First-principles data

HSE06 hybrid DFT gives a Mg–O defect pair (Mg_Si–O_i) in β-N4Si3 (in its lowest form at each charge) (remark: not checked against measurements) a transition level ε(2-/-) measured from the VBM of 1.69 eV, a rate of change with pressure of ET − EV for the (-1/-2) level of -7 meV/GPa and a ∂(E_CBM − ε(-1/-2))/∂P of 21 meV/GPa.
HSE06 on r²SCAN geometries gives an O atom (neighbours Ga at 1.84 Å (which has 4 O), Zn at 1.91 Å (4 O), Zn at 1.99 Å (5 O); 2.96 Å from the defect) at an O vacancy holding one H (charge 0; as H on metal; the missing O was bonded to 3 Ga; nearest metals Ga at 1.5 Å, Ga at 2.0 Å, Ga at 2.7 Å, Zn at 2.8 Å and Zn at 3.4 Å) in amorphous Ga-Zn-O with Ga:Zn = 2:1 (remark: a learned potential made the glass; this form is never the stable one in HSE06) a s-like net spin within the atom's PAW radius of 0.008 electrons and a np↑ − np↓ within the atomic PAW sphere of 0.078 electrons.
r²SCAN+rVV10 predicts that one Ar atom in glassy AlN (at one cell's lowest site, centred 2.49 Å from the nearest atom of the undisturbed glass, closest contact Ar to Al 2.58 Å, at rest) (remark: a learned potential made the glass) has a highest harmonic frequency of the guest (host atoms fixed) of 250 cm^-1, a 2nd highest harmonic eigenfrequency of the guest with the glass immobilised of 200 cm^-1 and a 3rd highest guest harmonic frequency in the frozen-host approximation of 160 cm^-1.
B3LYP-D4/C-PCM with no outer waters gives aqueous [SbCl6]⁻ (octahedral, singlet) a bond distance between Sb and Cl of 2.430 angstrom.